Computed values

gaseous Si(NMe2)2 | PBE0-D3(BJ) | dipole moment: 2.01 D | HOMO energy: -5.84 eV | theoretical HOMO-LUMO gap: 5.12 eV | zero-point energy: 435.8 kJ/mol | standard entropy at 298 K: 393 J/(mol K) | harmonic wavenumber of the strongest infrared band: 2995 cm-1
gaseous WF5(SH), name: pentafluoro(sulfanyl)tungsten | ωB97M-V without VV10//ωB97X-D3(BJ) | dipole moment: 1.94 D
gaseous SiMeF3 | PBE0-D3(BJ) | dipole moment: 2.43 D | HOMO energy: -10.46 eV | theoretical HOMO-LUMO gap: 10.09 eV | zero-point energy: 121.4 kJ/mol | standard entropy at 298 K: 315 J/(mol K) | harmonic wavenumber of the strongest infrared band: 979 cm-1
gaseous HfBr, name: hafnium monobromide | ωB97M-V without VV10//ωB97X-D3(BJ) | dipole moment: 1.98 D
gaseous Rh(CH2CHCH2)(CO)2 | PBE0-D3(BJ) | dipole moment: 2.31 D | HOMO energy: -6.64 eV | theoretical HOMO-LUMO gap: 4.95 eV | zero-point energy: 229.6 kJ/mol | standard entropy at 298 K: 391 J/(mol K)
isolated neutral Se–W atom pair, lowest electronic state located, positive if the negative end points away from W | scalar-relativistic r²SCAN | dipole moment (0.8 Å apart): -2.85 D | dipole moment (0.9 Å apart): -2.38 D | dipole moment (1 Å apart): -1.86 D | dipole moment (1.1 Å apart): -1.41 D | dipole moment (1.2 Å apart): -1.84 D | dipole moment (1.3 Å apart): -0.86 D
gaseous [V(OMe)4]2 | PBE0-D3(BJ) (remark: a ground state's spin is unsure) | dipole moment: 0.01 D | HOMO energy: -6.54 eV | theoretical HOMO-LUMO gap: 4.56 eV | zero-point energy: 890.2 kJ/mol | standard entropy at 298 K: 773 J/(mol K) | harmonic wavenumber of the strongest infrared band: 1134 cm-1
gaseous Al(EtCp)(CH3)2 | PBE0-D3(BJ) | dipole moment: 1.29 D | HOMO energy: -6.07 eV | theoretical HOMO-LUMO gap: 5.77 eV | zero-point energy: 554.9 kJ/mol | standard entropy at 298 K: 470 J/(mol K)
gaseous Nb(nPr)Cl4 | PBE0-D3(BJ) | dipole moment: 2.00 D | HOMO energy: -8.23 eV | theoretical HOMO-LUMO gap: 4.56 eV | zero-point energy: 259.8 kJ/mol | standard entropy at 298 K: 468 J/(mol K) | harmonic wavenumber of the strongest infrared band: 395 cm-1
gaseous Ba(C14H23)2(thf) (C14H23 has SMILES CC(C)c1cc(C(C)C)c(C(C)C)[cH-]1), from the crystal with space group C2/c, 2 formula units per primitive cell, hypothetical packing copied from the Sr analogue | rev-vdW-DF2 | dipole moment: 6.82 D | mean Ba-O bond length: 2.783 Å | mean Ba-C bond length: 2.990 Å
isolated neutral V–Cs atom pair, lowest electronic state located, positive if the negative end points away from Cs | scalar-relativistic r²SCAN | dipole moment (0.3 Å apart): 2.03 D | dipole moment (0.35 Å apart): 0.16 D | dipole moment (0.4 Å apart): -2.08 D | dipole moment (0.45 Å apart): -1.88 D | dipole moment (0.5 Å apart): -1.74 D | dipole moment (0.6 Å apart): -1.83 D
an isolated pair of neutral Al and Zr atoms, lowest electronic state found, positive if the Zr end is positive | scalar-relativistic r²SCAN | dipole moment (1.1 Å apart): 2.94 D | dipole moment (1.2 Å apart): 3.10 D | dipole moment (1.3 Å apart): 3.42 D | dipole moment (1.4 Å apart): 3.73 D | dipole moment (1.5 Å apart): 3.98 D | dipole moment (1.6 Å apart): 2.54 D
an isolated pair of neutral He and Zr atoms, lowest electronic state found, positive if the Zr end is positive | scalar-relativistic r²SCAN | dipole moment (0.07 Å apart): 0.40 D | dipole moment (0.1 Å apart): 0.19 D | dipole moment (0.125 Å apart): 0.10 D | dipole moment (0.15 Å apart): 0.12 D | dipole moment (0.2 Å apart): 0.14 D | dipole moment (0.25 Å apart): 0.20 D
gaseous Nb(SiCl2F)F4 | ωB97X-D3(BJ) | dipole moment: 1.19 D
gaseous Hf(CH2)(CH3)Cp2 | ωB97X-D3(BJ) | dipole moment: 1.75 D
gaseous triplet RuH(NHSi(OSiH3)3)(tmm)(CO)2, tmm: trimethylenemethane | ωB97X-D3(BJ) (remark: a species has a lower, rearranged form; a species is a high-lying triplet, not what would really form) | dipole moment: 3.38 D